First-principles data

r2SCAN meta-GGA run on InGa3Al2P6 [P1] (remark: doubtful) finished: conduction-band effective mass = 0.36 mₑ
PBE+D3(BJ) run on In2SeS [P3m1], sheet, 1 layer (remark: doubtful) finished: ionisation energy = 6.09 eV
DFT (PBE) run on TaW(010) surface [Cmmm], 4.6 Å thick layer finished: DOS within ~0.2 eV of EF = 1.278 states/eV per atom
PBE+D3(BJ) run on YLuCl6 [C2], sheet, 2 layers finished: ionisation energy = 8.22 eV